{"compound": "Er5Hg2Te2", "space_group": "Cmce", "system": "(100) surface", "method": "r²SCAN+rVV10", "surface energy per unit area [J m-2]": 0.65}